DFT results

Mg5CdZn4Sn2 (I4/mmm); r2SCAN+rVV10 (remark: doubtful: the cell and its end members may not have kept one structure); mixing enthalpy with respect to P4/mmm Mg3Zn2Sn and P4/mmm Cd3Zn2Sn 2.575 meV atom⁻¹